Computed values

1. LaCu<sub>4</sub> (space group I4/mmm, No. 139): hybrid DFT (HSE06) calculated band gap E<sub>g</sub> 0.00 eV